Simulation summary

We ran MACE-MPA-0 (machine-learned potential) on In$_{5}$Sn$_{2}$ (space group #12) (+1% uniaxial strain along [100]) and found that its energy relative to the unstrained cell is 0.065 meV/atom and its uniaxial stress, positive in tension is 0.065 GPa. When SnMg$_{2}$F$_{6}$ (space group #189) (+1% uniaxial strain along [0001]) is calculated with GGA-PBEsol, the energy relative to the unstrained cell is 0.174 meV/atom and the uniaxial stress, positive in tension is 0.814 GPa. We ran PET-OMat-S (machine-learned potential) on InGa3Sb3As (space group R3m) (-1% uniaxial strain along [11-20]) and found that its energy relative to the unstrained cell is 0.717 meV/atom and its uniaxial stress, positive in tension is -0.749 GPa. When calcite-type FeBO$_{3}$ (+2% uniaxial strain along [0001], other dimensions held) is calculated with SevenNet-0 (machine-learned potential), the energy relative to the unstrained cell is 2.212 meV/atom and the uniaxial stress, positive in tension is 3.778 GPa. When Fe$_{7}$Ni$_{2}$ (space group #164) (+2.4% biaxial strain in the (0001) plane) is calculated with PET-OMat-S (machine-learned potential), the energy relative to the unstrained cell is 13.74 meV/atom and the mean in-plane stress, positive in tension is 7.726 GPa. When chalcopyrite AgInSe$_{2}$ (space group #122) (+2.4% uniaxial strain along [001], other dimensions held) is calculated with SevenNet-l3i5 (machine-learned potential), the energy relative to the unstrained cell is 2.785 meV/atom and the uniaxial stress, positive in tension is 1.268 GPa. We ran SevenNet-l3i5 (machine-learned potential) on NiPtTe$_{10}$ (space group #12) (+2% biaxial strain in the (001) plane, other dimensions held) and found that its energy relative to the unstrained cell is 4.707 meV/atom and its mean in-plane stress, positive in tension is 1.194 GPa. When Nb$_{4}$V$_{2}$Mo$_{3}$ (space group #164) (+2% biaxial strain in the (0001) plane, other dimensions held) is calculated with SevenNet-l3i5 (machine-learned potential), the energy relative to the unstrained cell is 15.86 meV/atom and the mean in-plane stress, positive in tension is 7.367 GPa. We ran PET-OMat-S (machine-learned potential) on Sc$_{4}$CoCu$_{2}$Ga (space group #166) (+2.4% biaxial strain in the (10-10) plane, other dimensions held) and found that its energy relative to the unstrained cell is 12.12 meV/atom and its mean in-plane stress, positive in tension is 4.493 GPa. We ran GGA-PBEsol on GeSc$_{2}$S$_{2}$Te$_{2}$ (space group #44) (+0.75% uniaxial strain along [010]) and found that its energy relative to the unstrained cell is 0.614 meV/atom and its uniaxial stress, positive in tension is 1.074 GPa. When 2H-ScCuO$_{2}$ (+1.5% uniaxial strain along [0001]) is calculated with GGA-PBEsol, the energy relative to the unstrained cell is 2.648 meV/atom and the uniaxial stress, positive in tension is 4.633 GPa. We ran GFN1-xTB (tight binding) on Ga3Al2As5 (space group I-4m2) (-1.5% uniaxial strain along [100]) and found that its energy relative to the unstrained cell is 1.296 meV/atom and its uniaxial stress, positive in tension is -1.223 GPa. When ZrTe$_{5}$ (space group #63) (+2.25% shear strain between [001] and [010]) is calculated with rev-vdW-DF2, the energy relative to the unstrained cell is 0.085 meV/atom and the shear stress is 0.034 GPa. We ran rVV10 on CS$_{2}$ (space group #64) (+4.5% biaxial strain in the (010) plane, other dimensions held) and found that its energy relative to the unstrained cell is 4.499 meV/atom and its mean in-plane stress, positive in tension is 0.625 GPa. We ran LAK on 4H-Ge (space group #194) (+3% uniaxial strain along [0001]) and found that its energy relative to the unstrained cell is 9.471 meV/atom and its uniaxial stress, positive in tension is 4.071 GPa. We ran Tersoff (force field) on GeSi$_{2}$ (space group #164) (-2.4% biaxial strain in the (0001) plane) and found that its energy relative to the unstrained cell is 15.90 meV/atom and its mean in-plane stress, positive in tension is -5.227 GPa. We ran GGA-PBEsol on AlAsSSe$_{3}$ (space group #1) (-0.8% uniaxial strain along [010]) and found that its energy relative to the unstrained cell is 0.146 meV/atom and its uniaxial stress, positive in tension is -0.104 GPa. We ran rev-vdW-DF2 on BaZnSb$_{2}$ (space group #129) (+2.4% biaxial strain in the (001) plane, other dimensions held) and found that its energy relative to the unstrained cell is 10.98 meV/atom and its mean in-plane stress, positive in tension is 2.189 GPa. When Rb$_{2}$LiAsF$_{6}$ (space group #225) (-3.6% uniaxial strain along [001], other dimensions held) is calculated with r2SCAN+D3(BJ), the energy relative to the unstrained cell is 5.955 meV/atom and the uniaxial stress, positive in tension is -3.407 GPa. We ran GFN1-xTB (tight binding) on rock-salt GaN (space group Fm-3m) (+0.75% biaxial strain in the (110) plane) and found that its energy relative to the unstrained cell is 0.898 meV/atom and its mean in-plane stress, positive in tension is 1.571 GPa. We ran GFN1-xTB (tight binding) on Al$_{3}$GaBP$_{5}$ (space group #8) (-2% uniaxial strain along [001]) and found that its energy relative to the unstrained cell is 1.969 meV/atom and its uniaxial stress, positive in tension is -1.593 GPa. When Ta$_{2}$VWN$_{4}$ (space group #156) (-3.6% biaxial strain in the (0001) plane) is calculated with PET-OMat-S (machine-learned potential), the energy relative to the unstrained cell is 65.48 meV/atom and the mean in-plane stress, positive in tension is -30.44 GPa. When MnNi6Ga (space group P4/mmm) (-0.8% uniaxial strain along [001]) is calculated with SevenNet-0 (machine-learned potential), the energy relative to the unstrained cell is 0.162 meV/atom and the uniaxial stress, positive in tension is -0.558 GPa. When Ba$_{2}$Bi$_{2}$O$_{5}$ (space group #14) (+0.75% uniaxial strain along [010]) is calculated with SevenNet-0+D3(BJ) (machine-learned potential), the energy relative to the unstrained cell is 0.196 meV/atom and the uniaxial stress, positive in tension is 0.476 GPa. When Nb$_{5}$Pb (space group #65) (+1% biaxial strain in the (010) plane, other dimensions held) is calculated with MACE-MPA-0 (machine-learned potential), the energy relative to the unstrained cell is 4.586 meV/atom and the mean in-plane stress, positive in tension is 3.757 GPa. We ran rVV10 on B$_{3}$N$_{2}$As (space group #155) (-1.5% biaxial strain in the (0001) plane) and found that its energy relative to the unstrained cell is 6.956 meV/atom and its mean in-plane stress, positive in tension is -5.710 GPa. When Zn2SiO4 (space group I-42d) (-1% uniaxial strain along [001]) is calculated with PET-MAD-S 1.6 (machine-learned potential), the energy relative to the unstrained cell is 0.302 meV/atom and the uniaxial stress, positive in tension is -0.842 GPa. We ran r²SCAN on ordered Sn$_{0.25}$Ge$_{0.5}$Si$_{0.25}$Se$_{2}$ (space group #81) (+0.5% biaxial strain in the (100) plane) and found that its energy relative to the unstrained cell is 0.194 meV/atom and its mean in-plane stress, positive in tension is 0.248 GPa. We ran PET-OMat-S (machine-learned potential) on La2Ag3Al (space group Fmmm) (+6.75% shear strain between [001] and [010]) and found that its energy relative to the unstrained cell is 8.551 meV/atom and its shear stress is 1.681 GPa. We ran GGA-PBEsol on In3Al2PSb4 (space group Cm) (+3% shear strain between [010] and [001]) and found that its energy relative to the unstrained cell is 1.930 meV/atom and its shear stress is 0.686 GPa. We ran MACE-MPA-0+D3(BJ) (machine-learned potential) on Lu2S3 (space group R-3m) (-1% biaxial strain in the (0001) plane) and found that its energy relative to the unstrained cell is 1.745 meV/atom and its mean in-plane stress, positive in tension is -1.186 GPa. We ran r²SCAN on CsPbBr$_{3}$ (space group #63) (+2% uniaxial strain along [100], other dimensions held) and found that its energy relative to the unstrained cell is 1.221 meV/atom and its uniaxial stress, positive in tension is 0.562 GPa.